## baddeleyite-type HfO2, scandium-on-hafnium substitution neighboring a tin-on-hafnium substitution, charge 0, spin 1/2, about C1 symmetry, nucleus: Hf with 7 O at 2.04 to 2.23 Å, 2.23 Å from the atom with the most spin
HSE06 results
remark: the isotropic part lacks core polarization
A_iso(¹⁷⁷Hf): -14.5 MHz
¹⁷⁷Hf anisotropic hyperfine parameter b (A∥ = a + 2b): -0.68 MHz